| Compound | Space group | Theory | Result |
|---|---|---|---|
| Sc(H2PO4)3 | R3c | r²SCAN | mean atoms-in-molecules (AIM) charge on Sc 2.25 e; mean atoms-in-molecules (AIM) charge on H 0.66 e; mean atoms-in-molecules (AIM) charge on P 3.89 e; mean atoms-in-molecules (AIM) charge on O -1.49 e |
| Cs2KVF6 | R-3m | r2SCAN+U | mean atoms-in-molecules (AIM) charge on Cs 0.92 e; mean atoms-in-molecules (AIM) charge on K 0.89 e; mean atoms-in-molecules (AIM) charge on V 2.11 e; mean atoms-in-molecules (AIM) charge on F -0.81 e |
| CrRu3 | P63/mmc | r²SCAN | mean atoms-in-molecules (AIM) charge on Cr 0.87 e; mean atoms-in-molecules (AIM) charge on Ru -0.29 e |
| KMgBi | P4/nmm | r2SCAN+rVV10 | mean atoms-in-molecules (AIM) charge on K 0.75 e; mean atoms-in-molecules (AIM) charge on Mg 1.50 e; mean atoms-in-molecules (AIM) charge on Bi -2.24 e |